First-principles data

Task: estimate the r²SCAN result for an N dangling bond (back-bonded to two Ga and one Al) near the Al2O3/Al0.25Ga0.75N(0001) interface (1.1 Å into the Al0.25Ga0.75N from interface 2, the N face, (000-1), of Al0.25Ga0.75N against Al2O3, total charge +1, reaction: among the atoms of N-H + H on an anion, a step that breaks N-H and O-H and forms N-H and O-H) (remark: one path at one site in one model; not checked against measurements).
Answer: energy of the initial configuration referenced to the lone neutral dangling bond, a free H2 molecule and a hole at the Al0.25Ga0.75N VBM -3.01 eV and final-state energy relative to the isolated neutral dangling bond, gas-phase H2 and a hole at the Al0.25Ga0.75N VBM -3.01 eV

Task: estimate the HISS result for a Ga dangling bond (backed by three N) near the interface of Si3N4 on the polar faces of Al0.25Ga0.75N (0.6 Å into the Al0.25Ga0.75N from interface 1, the metal face, (0001), of Al0.25Ga0.75N against Si3N4, total charge +1, reaction: Ga-H + H on an anion → bare Ga + H2) (remark: one path at one site in one model; not checked against measurements).
Answer: energy of the initial configuration referenced to the lone neutral dangling bond, a free H2 molecule and a hole at the Al0.25Ga0.75N VBM -4.29 eV, activated-complex energy relative to an isolated uncharged dangling bond, H2 in vacuum and a hole at the Al0.25Ga0.75N valence-band top -2.84 eV and final-state energy relative to the isolated neutral dangling bond, gas-phase H2 and a hole at the Al0.25Ga0.75N VBM -3.33 eV

Task: estimate the r²SCAN result for a dangling bond on an N atom bonded to two Ga and one Al, near SiO2/polar-Al0.25Ga0.75N interfaces (0.8 Å into the Al0.25Ga0.75N from interface 2, the N face, (000-1), of Al0.25Ga0.75N against SiO2, total charge +1, reaction: N-H + H on an anion → bare N + H2) (remark: one path at one site in one model; not checked against measurements).
Answer: energy of the initial configuration referenced to the lone neutral dangling bond, a free H2 molecule and a hole at the Al0.25Ga0.75N VBM -4.55 eV